[r2SCAN+U] CaLaFeO₄ in #39: density = 5.40 g/cm³, energy above competing phases = 50 meV/atom
[r²SCAN] GdRhAl in #62: theoretical band gap = 0.00 eV